According to DFT (r2SCAN), cubic Co3Sb in No. 221 has a volume of 12.2 Å³ per atom. According to hybrid DFT (HSE06), Sr3AsClBr2 in P4/mmm (+0.5% biaxial strain in the (001) plane) has a volume of 34.5 Å³ per atom. At the r²SCAN+D3(BJ) level, monoclinic C2H3AuClN in No. 11 shows a volume of 13.5 Å³ per atom. According to DFT-PBEsol, Zn4Sn4PNAs6 in P1 has a volume of 22.9 Å³ per atom. According to DFT-PBEsol, hexagonal Zr3Pd2NiAl3 in No. 189 (+1% [11-20] uniaxial strain) has a volume of 16.8 Å³ per atom. According to DFT (r2SCAN), tetragonal Mn2FeIr2CoGa2 in No. 115 (remark: doubtful) has a volume of 13.3 Å³ per atom. At the optB86b-vdW level, Ca2MgGeN in P4/mmm shows a volume of 19.6 Å³ per atom. According to hybrid DFT (HSE06), monoclinic Ag4In3Sn3 in No. 13 has a volume of 24.0 Å³ per atom.